Calculated properties

| crystal | symmetry | system | theory | remark | formation enthalpy [eV atom⁻¹] |
|---|---|---|---|---|---|
| Ti-Rh compound Ti2Rh | I4/mmm | - | RPA@r2SCAN | - | -0.61 |
| PbMnSb2O8 | Cmmm | - | r2SCAN+rVV10 | - | -1.55 |
| ordered SnVS0.5Te3.5 | P3m1 | - | MACE-MPA-0 (machine-learned potential) | doubtful: it includes the strain energy of another functional's geometry | -0.14 |
| VPSe | Immm | - | PBEsol | - | -0.66 |
| Mn-Pt-Ga compound MnPt5Ga4 | P4/mmm | - | optB86b-vdW | doubtful: it includes the strain energy of another functional's geometry | -0.47 |
| Mg6S2SeTe3 | P3m1 | - | PET-OMat-S (machine-learned potential) | - | -1.07 |
| Sc-Pt-Bi compound ScPt6Bi | P4/mmm | - | SevenNet-l3i5 (machine-learned potential) | - | -0.55 |
| ordered SnZrSe3.5Te0.5 | Pm | - | r2SCAN+rVV10 | doubtful: it includes the strain energy of another functional's geometry | -0.91 |
| iron hafnium silicide (FeHf2Si2) | P4/mbm | - | OFR2 | doubtful: it includes the strain energy of another functional's geometry | -0.69 |
| silver boride (Ag2B) | P6_3/mmc | - | r2SCAN-L | - | 0.78 |
| tungsten cobalt silicide (WCo3Si5) | I-4m2 | - | HSE06 | - | -0.22 |
| Sr-Zn-Ga compound SrZn3Ga | I4mm | - | r2SCAN | - | -0.33 |
| Ta-Pt-Sn compound TaPt6Sn | P4/mmm | - | optB88-vdW | - | -0.51 |
| SnNbSe4 | C2/m | - | r2SCAN+rVV10 | - | -0.64 |
| HgAg2GeS4 | I-42m | - | optPBE-vdW | - | -0.28 |
| cobalt platinum germanide (CoPt4Ge3) | I4/mmm | - | r2SCAN | - | -0.10 |
| copper niobium selenide (CuNbSe3) | R-3 | - | r2SCAN | - | -0.58 |
| lithium gold fluoride (LiAu2F6) | P321 | - | PBEsol+D3(BJ) | doubtful: it includes the strain energy of another functional's geometry | -1.17 |
| ordered Cs1.5Na1.5Bi | P3m1 | - | SCAN | doubtful: it includes the strain energy of another functional's geometry | -0.42 |
| Nb-Ti-Al-Mo compound Nb8Ti3AlMo4 | Pm-3m | - | MACE-MPA-0 (machine-learned potential) | - | -0.07 |
| ordered Hf0.5Ti0.5As0.5Sb0.5 | P3m1 | P3m1 atomic arrangement with 38% mixed pairs | HSE06 | doubtful: it includes the strain energy of another functional's geometry | -0.84 |
| Cd-Pb compound Cd2Pb | Fm-3m | - | vdW-DF-cx | - | 0.26 |
| ordered In0.4Ga0.6As0.8Sb0.2 | R3m | - | PBEsol | - | -0.20 |
| Nb-V-Pt compound Nb3VPt8 | Immm | - | TM | doubtful: it includes the strain energy of another functional's geometry | -0.58 |